crystal, case, functional, ²⁷Al quadrupolar coupling constant [MHz], ∫(ρ↑ − ρ↓) dV over the atom's Voronoi cell [electrons]
theta-alumina, "V_Al-V_O complex, charge +1, spin 1, on the Al site with 4 O at a mean 1.77 Å and the O site with 3 Al at a mean 1.83 Å, about C1 symmetry, nucleus: Al with 4 O at 1.75 to 1.79 Å, 3.41 Å from the atom with the most spin", DD-PBE0 on HSE06 geometries, -7.56, -0.004